DFT results

ilmenite cadmium metastannate (R-3), Be_Sn, on 1 of 8 sublattice sites by optB86b-vdW (remark: doubtful: it includes the strain energy of another functional's geometry) => substitutional energy 3.00 eV
In3Ga3N2As4 (Cm), C substituting for N, 1 in 6 by SevenNet-0 (machine-learned potential) => substitutional energy 1.68 eV
In2FeO4 (I41/amd), Cu_Fe, on 1 of 4 sublattice sites by r²SCAN (remark: doubtful: it includes the strain energy of another functional's geometry) => substitutional energy 0.28 eV
ZrLa2CaO6 (R3), Hf_La (site 2 of 2), on 1 of 6 sublattice sites by SevenNet-l3i5 (machine-learned potential) => substitutional energy 1.38 eV
Al3Ga2In2As7 (Cm), Sb_As (site 3 of 4), on 1 of 14 sublattice sites by GGA-PBEsol => substitutional energy 0.69 eV
Ti2CN (P-1), O substituting for C (site 1 of 2), 1 in 6 by GGA-PBEsol => substitutional energy -3.62 eV
Sc4MgCaO8 (R3m), Ti_Sc (4-fold site), on 1 of 16 sublattice sites by SevenNet-0 (machine-learned potential) => substitutional energy 1.24 eV
PdRh3Ba2Sb4 (C222), As_Sb (site 2 of 3), on 1 of 12 sublattice sites by r²SCAN+D3(BJ)-ATM (remark: doubtful: it includes the strain energy of another functional's geometry) => substitutional energy 0.05 eV
RhMo3Nb4 (Pmmm), W_Nb (next to 4 Mo and 4 Rh), on 1 of 16 sublattice sites by HSE => substitutional energy 0.89 eV
Ca2NbPt3Ge4 (C222), Si substituting for Ge (site 3 of 3), 1 in 12 by HSE => substitutional energy -0.19 eV
Ni2GeO4 (nickel germanate) (Fd-3m), Al_Ni, on 1 of 8 sublattice sites by r²SCAN+rVV10 (remark: doubtful: it includes the strain energy of another functional's geometry) => substitutional energy -2.93 eV
YPd5Si (P4/mmm), Au substituting for Pd (12-fold site), 1 in 20 by r²SCAN => substitutional energy 0.38 eV
ZnHgCd2S4 (Pm), In_Hg, on 1 of 4 sublattice sites by SevenNet-l3i5 (machine-learned potential) => substitutional energy -0.93 eV
AlB2-type ZrB2 (P6/mmm), Ce substituting for Zr, 1 in 8 by GGA-PBEsol => substitutional energy 2.80 eV
Ni3RuSi4 (R3), Bi_Si (next to 6 Ni, 1 Ru and 6 Si), on 1 of 16 sublattice sites by PET-OMat-S (machine-learned potential) => substitutional energy 3.34 eV
Pd6NiCu (P4/mmm), Ir substituting for Ni, 1 in 4 by PET-OMat-S (machine-learned potential) => substitutional energy 0.41 eV